Simulation summary

[derived from HSE06 under pressure (with r²SCAN's cells and pressures)] Sr2CaMoO6 (P21/c): fall in the excess of the least direct HSE06 gap over the band gap for 1% more volume = 0.800 meV
[derived from HSE06 under pressure (with r²SCAN's cells and pressures)] double perovskite Ca2ScNbO6: fall in the excess of the least direct HSE06 gap over the band gap for 1% more volume = 0.000 meV